Simulation summary

DLPNO-CCSD(T)/CBS//B3LYP-D4 plus ωB97M-V/SMD solvation with no outer waters predicts that the formation of [WO(C₄H₄O₆)(OH)₂(H₂O)] from [WO₂(OH)₂(H₂O)₂] and C₄H₆O₆ in aqueous solution with release of 2 H₂O (ligand, in any protonation state: L-tartrate) (remark: not checked against measurements, and ωB97M-V/SMD's mean absolute error on binding constants is 8.1 log units) has a logarithm of the equilibrium constant (log_10 K) at 25 °C of 2.5.